* A-La₂O₃, Ga_La: DD-RSH-CAM minimum Ga–O interatomic distance in charge state +3 1.83 angstrom, Ga off-site displacement, q = +3 0.55 angstrom, minimum Ga–O interatomic distance in charge state +2 1.83 angstrom, Ga off-site displacement, q = +2 0.57 angstrom, minimum Ga–O interatomic distance in charge state 0 1.86 angstrom, Ga off-site displacement, q = 0 0.78 angstrom
* rhombohedral perovskite AlLaO₃, Ga_La: HSE06 minimum Ga–O interatomic distance in charge state +2 2.01 angstrom, Ga off-site displacement, q = +2 0.73 angstrom, minimum Ga–O interatomic distance in charge state 0 1.93 angstrom, Ga off-site displacement, q = 0 0.76 angstrom, minimum Ga–O interatomic distance in charge state -2 2.64 angstrom, Ga off-site displacement, q = -2 0.02 angstrom